First-principles data

Within DFT (r2SCAN), tetragonal MnN<sub>3</sub>Sb<sub>3</sub>Th<sub>3</sub> [P4/nmm] is found to have a calculated band gap of 0.00 eV.
Within DFT (r2SCAN), tetragonal Mg<sub>4</sub>Pt<sub>3</sub>Rh [P4/mmm] (spin-restricted) is found to have a calculated band gap of 0.00 eV.
Within r2SCAN+U, orthorhombic CrO<sub>5</sub>Sr<sub>3</sub> [Pmmn] is found to have a calculated band gap of 0.00 eV.
cubic Br<sub>6</sub>Cs<sub>2</sub>RbSc [Fm-3m] was studied in r2SCAN+rVV10, where its calculated band gap equals 3.76 eV.